Simulation summary

Crystal	Symmetry	Case	Method	Result
CsTlTe(11-20) surface	P3m1, no. 156	9.9 Å film	LDA	ionization potential 3.81 eV
ThSi2-type YSi2(110) surface	-	8.3 Å film	PBEsol	DOS near EF (about ±0.2 eV) 0.442 states/eV per atom